Calculated properties

Crystal & Space group & Functional & Result \\
\hline
La$_5$Ir$_2$Sb & I4/mcm & DFT (r2SCAN) & main component V$_{zz}$ of the EFG tensor at Sb -1.17 ×10²¹ V/m²; antimony electric field gradient (EFG) asymmetry parameter 0.00; abs(C$_Q$) for Sb 15.3 MHz; highest NQR transition frequency for Sb 4.60 MHz \\
Ru2HfGe & Fm-3m & DFT (r2SCAN) & N(E$_F$) with SOC 0.013 per eV per atom \\
CaZrFe4Si4 & P4/mmm & DFT (r2SCAN) & cell volume per atom 15.0 Å³ per atom \\
LiCuSbO4 & Imma & DFT (r2SCAN) & enthalpy of formation -1.50 eV atom⁻¹ \\